La5Sr3Li4O12 (Pm) | r2SCAN+rVV10 | bulk modulus B: 117 GPa
Rh7ScBa8F40 (P-1) | DFT (r2SCAN) | bulk modulus B: 56 GPa
Hf3ScN4 (Pm-3m) | r2SCAN+rVV10 | bulk modulus B: 273 GPa
Cd2RbCl5 (Cmcm) | r2SCAN+rVV10 | bulk modulus B: 28 GPa
Al7Ti8SbN16 (P-1) | DFT (r2SCAN) | bulk modulus B: 263 GPa
ordered Sn0.875Si0.125O2 (Immm) | DFT (r2SCAN) | bulk modulus B: 213 GPa
perovskite LuGaO3 (Pnma) | r2SCAN+U | bulk modulus B: 208 GPa
Ta3ZrC4 (C2/m) | DFT (r2SCAN) | bulk modulus B: 310 GPa
Y2PS (R-3m) | r2SCAN+rVV10 | bulk modulus B: 95 GPa
Zr6C5 (C2/m) | DFT (r2SCAN) | bulk modulus B: 192 GPa
Y4Si3 (I-43d) | DFT (r2SCAN) | bulk modulus B: 73 GPa
Ni2ErGe2 (I4/mmm) | DFT (r2SCAN) | bulk modulus B: 134 GPa